DFT results

compound	symmetry	system	theory	remark	result
V2CoNiSi8	R3m	ε_biax = -1% in the (0001) plane	PBE	-	N(E) within ~0.4 eV of E_F 0.440 states/eV per atom; strain-induced change in total energy 2.739 meV atom⁻¹; average of the two in-plane principal stresses (tension taken as positive) -3.174 GPa
LuSbAs	C2	under uniaxial strain of +3% in the [010] direction	TPSS	-	N(E) within ~0.4 eV of E_F 0.294 states/eV per atom
LiW2O4	Fd-3m	at 9 GPa	r2SCAN	-	N(E) within ~0.4 eV of E_F 0.357 states/eV per atom
Ta5NbRu6	C2/m	-	r2SCAN	-	N(E) within ~0.4 eV of E_F 0.766 states/eV per atom
Hf3VS8	P2/m	-1% uniaxial strain along [010]	PBE	-	N(E) within ~0.4 eV of E_F 0.272 states/eV per atom; spin polarisation of the electronic states near the Fermi level 78.00 %; largest local spin magnetic moment μ_spin 1.330 Bohr magnetons
PtNi4CuAl6	Pm	under uniaxial strain of +1.5% in the [010] direction	r2SCAN	-	N(E) within ~0.4 eV of E_F 0.313 states/eV per atom
Ti6CN5	C2/m	ε_biax = +0.75% in the (100) plane	r2SCAN	-	N(E) within ~0.4 eV of E_F 0.356 states/eV per atom; strain-induced change in total energy 1.856 meV atom⁻¹; average of the two in-plane principal stresses (tension taken as positive) 4.397 GPa
Mn2CuAuIn8	P422	-	revTPSS	-	N(E) within ~0.4 eV of E_F 0.508 states/eV per atom; spin polarisation of the electronic states near the Fermi level 1.74 %; largest local spin magnetic moment μ_spin 3.468 Bohr magnetons
CuRh2N2Cl2	R3m	-	PBEsol	-	N(E) within ~0.4 eV of E_F 0.435 states/eV per atom
WIrO4	Pmmm	-	PBEsol	doubtful: the average over energy may be far from the value at the Fermi level itself, and can even change the other way	N(E) within ~0.4 eV of E_F 0.473 states/eV per atom
MoB2	P6/mmm	fixed MnB2 cell	LDA	-	N(E) within ~0.4 eV of E_F 0.394 states/eV per atom
Nb2Mo2S7Se	P3m1	-	PBE+D3(BJ)	doubtful	N(E) within ~0.4 eV of E_F 0.359 states/eV per atom
Cu6STe5	Pmm2	ε_biax = +1.5% in the (001) plane	LDA	-	N(E) within ~0.4 eV of E_F 0.508 states/eV per atom
TaV3O8	Amm2	-1% uniaxial strain along [010]	r2SCAN	-	N(E) within ~0.4 eV of E_F 0.301 states/eV per atom; spin polarisation of the electronic states near the Fermi level 99.90 %; largest local spin magnetic moment μ_spin 1.690 Bohr magnetons
HfTa2C3	C2/m	under uniaxial strain of -1.5% in the [010] direction	PBEsol	-	N(E) within ~0.4 eV of E_F 0.274 states/eV per atom
La4Rh3	I-43d	ε_biax = +1% in the (110) plane	r2SCAN	-	N(E) within ~0.4 eV of E_F 0.552 states/eV per atom; strain-induced change in total energy 1.125 meV atom⁻¹; average of the two in-plane principal stresses (tension taken as positive) 0.748 GPa
CaMg14Zr	P-6m2	-	PBEsol	-	N(E) within ~0.4 eV of E_F 0.582 states/eV per atom
HfZr3Si8	Amm2	-	PBEsol	-	N(E) within ~0.4 eV of E_F 0.251 states/eV per atom
alpha-AgF2	Pbca	ε_biax = +3% in the (001) plane	r²SCAN+D3(BJ)	-	N(E) within ~0.4 eV of E_F 0.461 states/eV per atom; strain-induced change in total energy 9.013 meV atom⁻¹; average of the two in-plane principal stresses (tension taken as positive) 3.955 GPa
CoSi	Pnma	-	PBEsol	-	N(E) within ~0.4 eV of E_F 0.543 states/eV per atom; spin polarisation of the electronic states near the Fermi level -10.85 %; largest local spin magnetic moment μ_spin 0.223 Bohr magnetons
GeSi9C4	Cm	-	optB88-vdW	-	N(E) within ~0.4 eV of E_F 0.083 states/eV per atom
TiRuIr2O8	Pmmm	ε_biax = +2% in the (001) plane	PBEsol	-	N(E) within ~0.4 eV of E_F 0.546 states/eV per atom
CuNi4AlSe8	F-43m	-	MS2	-	N(E) within ~0.4 eV of E_F 0.630 states/eV per atom
VO2(B)	C2/m	+2.25% shear strain between [010] and [100]	PBE	-	N(E) within ~0.4 eV of E_F 0.417 states/eV per atom; spin polarisation of the electronic states near the Fermi level 92.45 %; largest local spin magnetic moment μ_spin 1.169 Bohr magnetons; strain-induced change in total energy 0.978 meV atom⁻¹; τ_shear 1.251 GPa
MoNbTi2O8	C2/m	pressure: 8 GPa	PBEsol	-	N(E) within ~0.4 eV of E_F 0.443 states/eV per atom; spin polarisation of the electronic states near the Fermi level 16.34 %; largest local spin magnetic moment μ_spin 0.502 Bohr magnetons
Ti4Ir7Ge6	Im-3m	-	r2SCAN	-	N(E) within ~0.4 eV of E_F 0.479 states/eV per atom
Sr2TiRuO6	P4/mcc	-	WC	-	N(E) within ~0.4 eV of E_F 0.376 states/eV per atom
rock-salt InN	-	NaCl-type starting structure	PBE+rVV10L	-	N(E) within ~0.4 eV of E_F 0.037 states/eV per atom
TaTi2C2Si	P-6m2	under uniaxial strain of +1.6% in the [11-20] direction, other dimensions fixed	LDA	-	N(E) within ~0.4 eV of E_F 0.357 states/eV per atom; strain-induced change in total energy 2.608 meV atom⁻¹; uniaxial stress (+ tensile, − compressive) 5.412 GPa
TiTaNb5N7	I4mm	pressure: 8 GPa	PBEsol	-	N(E) within ~0.4 eV of E_F 0.433 states/eV per atom
IrAl5	R-3c	ε_biax = -0.8% in the (0001) plane	PBEsol	-	N(E) within ~0.4 eV of E_F 0.396 states/eV per atom; strain-induced change in total energy 1.552 meV atom⁻¹; average of the two in-plane principal stresses (tension taken as positive) -2.150 GPa
Sr2PdAu3Ge4	C222	-	PBEsol	-	N(E) within ~0.4 eV of E_F 0.393 states/eV per atom